formula; space group; functional; result
MgCN2 (magnesium carbodiimide); P6_3/mmc; DFT-r2SCAN; "density 2.47 g/cm³; energy above competing phases -317 meV/atom"
InSnAsO6; P312; r²SCAN+rVV10; "density 6.61 g/cm³; cohesive energy 4.61 eV/atom"